ωB97M-V/SMD//B3LYP-D4 gives the third transition state in the aqueous cleavage of the Si-O bond of Si(OSiH3)2(OH)-OSiH3 (a cluster model of SiO2) by water (helped by F⁻) (3 further explicit waters, etchant at 1 mol/L, associative path; at this point: H transfer) a Wiberg bond order (WBO) of the silicon–oxygen bond to the leaving group of 0.42, an intrinsic atomic orbital partial charge on the central silicon atom of 1.86 e and an IAO charge on the leaving O of -0.90 e.
LAK gives Hf2InC MAX phase in P63/mmc (r2SCAN structure) a Sharvin conductance per unit area through the (0001) plane of 0.149 ×10¹⁵ S/m², a Sharvin conductance per unit area through the (101̄0) plane of 0.446 ×10¹⁵ S/m², a Sharvin conductance per unit area through the (112̄0) plane of 0.425 ×10¹⁵ S/m² and a Sharvin conductance per unit area through the (101̄1) plane of 0.442 ×10¹⁵ S/m².
rev-vdW-DF2 predicts that a single Ti-for-Al substitution 4.1 Å under the mixed Al–Co termination of CoAl(110) (remark: this method missed its lab check on pure metals) has an E_sub (Ti replacing Al, solid Ti and Al as references) of -0.07 eV.
LAK on r²SCAN geometries gives a Ga atom (bonded to 4 O at 1.82 to 1.89 Å) in a-InGaZnO (In:Ga:Zn = 3:1:2) (defect-free, melt-quenched sample 7) (remark: such values missed their lab check; a learned potential made the glass) a ⁷¹Ga QCC (C_Q) of 8.5 MHz.
RPBE predicts that V(Mo)-mediated In(Mo) diffusion in Mo in Im3̄m, #229 (path: the lowest for long-range travel) has an E_mig of 1.50 eV.
r²SCAN+rVV10 predicts that Ta(NtBu)(NEt2)3 adsorbed on bare monoclinic ZrO2(-111) (molecularly adsorbed at 0.56 per nm²) (remark: not checked against measurements; at best metastable, as a reacted form is lower in r2SCAN+rVV10) has an adsorption energy E_ads (negative = exothermic) of -2.90 eV.
transition-state theory on r²SCAN+rVV10 predicts that the reaction N-H* + MoCl5 → N-MoCl4* + HCl on (101)-oriented α-cristobalite SiO₂ capped with 4.9 NH₂ per nm² of surface (supercell area 1.63 nm², p_gas = 10 Pa) (remark: this method missed its lab check on sticking probabilities; the adsorbed by-product has given its proton to another atom; the slab has a lower form; the surface is metastable, as it has a lower form) has a log₁₀ of the net reaction rate per surface site (s⁻¹) at 150 °C, side reactions ignored of 4.1, a log₁₀ of the net reaction rate per surface site (s⁻¹) at 250 °C, side reactions ignored of 4.1, a log₁₀ of the net reaction rate per surface site (s⁻¹) at 350 °C, side reactions ignored of 4.1 and a log₁₀ of the net reaction rate per surface site (s⁻¹) at 450 °C, side reactions ignored of 4.0.
CCSD(T)//ωB97X-D3(BJ) gives electron-impact ion-pair formation from gas-phase ReO₃F giving ReO₃⁺ and F⁻ (remark: not checked against measurements; some of this molecule's thresholds have a large triples correction) a thermodynamic threshold (T = 0 K) of 12.44 eV.
HSE06 on r²SCAN geometries gives an In atom (bonded to 5 O at 2.03 to 2.22 Å) in a-InGaZnO (In:Ga:Zn = 2:1:1) (defect-free, melt-quenched sample 3) (remark: such values missed their lab check, which had only other elements; a learned potential made the glass) a C_Q(¹¹⁵In) of 251 MHz.
r²SCAN-D4//PBE0-D3(BJ) predicts that the gas-phase reaction In(OEt)3 → InH(OEt)2 + MeCHO (remark: not checked against measurements) has a ΔH_298K for the reaction of 77.3 kJ/mol.
HSE06 hybrid DFT gives La replacing Al in α-Al₂O₃ (charge +2, spin 1, about C1 symmetry, nucleus: O with 3 Al at 1.87 to 1.95 Å, 1 O at 2.12 Å and 1 La at 2.22 Å, 2.12 Å from the atom with the most spin) an isotropic ¹⁷O HFCC of -35.6 MHz, an A_dip(¹⁷O) (A∥ = A_iso + 2A_dip) of -27.9 MHz, a ¹⁷O quadrupolar coupling constant C_Q of -4.82 MHz, an asymmetry parameter η of 0.37, a site spin magnetisation (Voronoi-cell integration) of 0.327 electrons and an integrated s spin density inside the atomic PAW sphere of 0.011 electrons.
optB88-vdW//rev-vdW-DF2 predicts that Mo(NH₂)(CO)* dissociation to Mo(NH₂)* + CO* on β-Mo₂N(001) (Mo/N termination) (remark: this method puts whole depositions too far uphill) has a ΔE_rxn (species adsorbed separately) of 0.45 eV.
ωB97X-D3(BJ) gives gaseous MnH(CO)3⁻ (doublet, anion of: tricarbonylhydridomanganese) a Hirshfeld charge on Mn of -0.10 e, a Hirshfeld charge on H of -0.18 e, a lowest Hirshfeld charge on any carbonyl ligand of -0.30 e, a maximum Hirshfeld ligand charge q_max(CO) of -0.21 e, a Hirshfeld spin on Mn of 1.81 and a Hirshfeld spin on H of -0.01.
harmonic transition-state theory on RPBE//rev-vdW-DF2 predicts that CHCO* → CHC* + O* on Rh(211) has a log10 of the rate constant of the forward reaction in s⁻¹ at 200 °C of -2.9, a log10 of the rate constant of the forward reaction in s⁻¹ at 300 °C of -0.1, a log10 of the rate constant of the forward reaction in s⁻¹ at 400 °C of 1.8 and a log10(k_rev/s⁻¹) at 300 °C, per site at unit coverages of -3.9.
r²SCAN+rVV10//rev-vdW-DF2 gives the elementary step TiBr* + H* ⟶ Ti* + HBr* on N/Ti-terminated TiN(100) (remark: the same calculation in rev-vdW-DF2 missed its lab check; freeing the products takes more than this barrier; no saddle, and the path may rise further; a reactant or product has no intact minimum) an energy of the highest point on the proposed path relative to the reactants adsorbed separately of 2.60 eV.
rev-vdW-DF2 gives CH₂OH* → HCHO* + H* on W(110) a TS O···H distance (bond cleavage) of 1.29 Å, an abs(ν_imag) at the TS, rigid slab of 1370 1/cm, a net Bader charge of the adsorbate at the transition state of -0.81 e and a zero-point energy contribution to the forward activation barrier of -0.19 eV.
TASK gives a silicon vacancy (V_Si) in the vicinity of the Si(001)-Si₄O₅N₂ interface (site with 4 bonded Si neighbours, 1.8 Å into Si from interface 2) (remark: one site in one model; one charge is only metastable; includes a wider rearrangement of the stack; the same calculation in HSE06 missed its lab check) an E_t − E_v (+2/0), Si of -0.50 eV.
HSE06 hybrid DFT gives V_S–F_S vacancy–substitution complex, coplanar, in isolated monolayer 2H-MoS₂ (remark: not checked against measurements) an E_bind (energy cost of separating the pair) for neutral defects of 0.32 eV.
rev-vdW-DF2 gives solid Os(C7H10)(C6H6) (C7H10 has SMILES CC1=CCCC=C1) (molecular crystal, space group P212121, 4 formula units per primitive cell, hypothetical packing copied from the Ru analogue) (remark: this method missed its lab check on differences between like compounds; this functional's sublimation energies depend on the pseudopotentials) a sublimation energy excluding zero-point and thermal contributions of 102.1 kJ/mol, a molar enthalpy of sublimation at T = 298 K, taken as the electronic sublimation energy minus 2RT of 97.2 kJ/mol, a ΔE (crystal → unrelaxed gas-phase molecules) of 105.4 kJ/mol and a ΔE_intra (crystal conformation → relaxed gas-phase conformation) of -3.3 kJ/mol.
PBE0-D3(BJ)//ωB97X-D3(BJ) gives the dissociation of an isolated SiFBr₂I molecule into SiBr₂I and F⁻ upon capture of a free electron (remark: not checked against measurements) a thermodynamic threshold (T = 0 K) of 2.81 eV.
PBEsol ΔSCF on r²SCAN geometries predicts that Ga on Zn's site next to N on O's site in InGaZnO4 in P2/m (Ga and Zn ordered in rows, charge 0, on the O site with 2 Ga at 1.89 to 1.90 Å and 2 Zn at 1.99 to 2.34 Å, atom: N with 3 Ga at 1.89 to 2.00 Å and 1 Zn at 1.96 Å, part of the defect) (remark: such values missed their lab check) has a N 1s XPS chemical shift vs. N on the O site (q = -1) of 0.87 eV.
optB88-vdW//rev-vdW-DF2 gives dissociation of adsorbed SiCl₂I into adsorbed SiCl₂ and an adsorbed I atom on Si-terminated IrSi(011) (axes b < a < c) (remark: the same calculation in rev-vdW-DF2 missed its lab check) a forward activation barrier from the adsorbed reactant of 0.24 eV.
r²SCAN + T-matrix and Boltzmann transport gives vanadium replacing Si in 4H-SiC (4H polytype, quasicubic silicon site, +1 charge state, defect density 1 × 10²⁰ cm⁻³, without phonon-electron scattering, orientational average) (remark: this method missed its lab check on dopants that give free carriers; the defect's scattering is probably a little low) a 300 K lattice thermal conductivity with phonon MFPs boundary-limited to 20 nm of 26.0 W/m·K, a 300 K lattice thermal conductivity with phonon MFPs boundary-limited to 100 nm of 58.3 W/m·K and a 300 K lattice thermal conductivity with phonon MFPs boundary-limited to 1000 nm of 120 W/m·K.
HSE06//r²SCAN+rVV10 predicts that the removal of one surface atom as InF3(g) on fluorinated In₂O₃(111) (bixbyite), 3.4 bridging F per nm², after replacing each of 3.4 O per nm² with 2 F (simulation cell with a 1.78 nm² cross-section parallel to the surface) (remark: not checked against measurements; a rebuilt layer, which a real surface needn't reach; an upper bound) has a removal energy of the most easily removed site found, with surface species providing any ligands of 3.84 eV.